DFT results

* intermetallic Zr3Co2PdAl3 in P-62m, (10-10) surface, 18.0 Å thick film: OFR2 workfunction 3.76 eV
* AgCu5 in P4/mmm, (110) surface, 5.6 Å film: HISS workfunction 4.44 eV
* intermetallic Y5RuCu4 in P4/mmm, (110) surface, 9.6 Å thick film: hybrid DFT (HSE06) workfunction 3.34 eV
* zirconium iridium silicide ZrIrSi, (100)-oriented slab, approximately 13 Å thick, with Sn on the outermost Si sites: DFT (PBEsol) workfunction 4.44 eV
* WMo2S3Te3 in Cm, nanosheet, 2 monolayers: DFT (LDA) (remark: doubtful) workfunction 5.99 eV
* intermetallic Rh2Pd in P-3m1, (0001) surface, 6.6 Å thick film: DFT (r2SCAN) workfunction 5.18 eV
* hafnium cobalt silicide HfCo6Si6 in P6/mmm, (10-11) surface, 11.0 Å thick film: r2SCAN+rVV10 workfunction 5.09 eV
* intermetallic MgNb2Ir3 in P4/mmm, (101) surface, 11.3 Å thick film: rVV10 workfunction 4.46 eV
* lanthanum zinc arsenide LaZnAs2, (100)-oriented slab, slab thickness of about 8 Å, indexed in the ordered cell, Zn atoms nearest the surface replaced with Cd: vdW-DF-cx workfunction 4.09 eV
* intermetallic Ta5Sn, (010)-oriented slab, around 14 Å thick, {110} surface in the parent cubic setting, substitutional Nb on the outermost Ta sites: hybrid DFT (HSE06) workfunction 4.84 eV
* ScPd7Ga2 in I4/mmm, (100) surface, 4.0 Å film: DFT (r2SCAN) workfunction 4.50 eV
* calcium vanadium boride CaVB4 in P6/mmm, (11-20) surface, 7.6 Å thick film: DFT (PBEsol) workfunction 3.53 eV
* vanadium tantalum niobium carbide VTaNbC3 in I4mm, (110) surface, 4.4 Å thick film: DFT (r2SCAN) workfunction 3.41 eV
* rhodium palladium arsenide RhPdAs, (10-10)-oriented slab, slab thickness of about 11 Å, indexed in the ordered cell, Pd atoms nearest the surface replaced with Cu: DFT (PBEsol) workfunction 4.71 eV
* hafnium vanadium telluride Hf2VTe6 in C2/m, nanosheet, 1 layer thick: r2SCAN+D3(BJ) workfunction 5.31 eV
* intermetallic Rh2CoCu2Al5 in Amm2, (010) surface, 6.3 Å thick film: DFT (PBEsol) workfunction 4.76 eV
* V3W3Mo2 in Immm, (100) surface, 7.7 Å film: DFT (PBEsol) workfunction 4.13 eV
* intermetallic Ti3Ni2 in P4/mmm, (110) surface, 8.4 Å thick film: DFT (PBEsol) workfunction 3.94 eV
* intermetallic PdCu8, (100)-oriented slab, around 12 Å thick, {110} surface in the parent cubic setting, substitutional Ag on the outermost Cu sites: hybrid DFT (HSE06) workfunction 4.07 eV
* SrCoNiP2 in I-4m2, (100) surface, 5.7 Å film: hybrid DFT (HSE06) (remark: doubtful) workfunction 3.55 eV
* ZrTeS4, Nb dopant on a Te site in a sheet, 1 out of 6: DFT (PBEsol) workfunction 5.16 eV
* GdCu2In, (110) film, about 9 Å thick, with Lu for the outermost Gd: DFT (PBEsol) workfunction 3.82 eV
* lanthanum silver silicide LaAg2Si2 in I4/mmm, (100) surface, 4.3 Å thick film: hybrid DFT (HSE06) workfunction 3.68 eV
* CuSn2 in Fm-3m, (110) surface, 11.3 Å film: DFT (LDA) workfunction 4.60 eV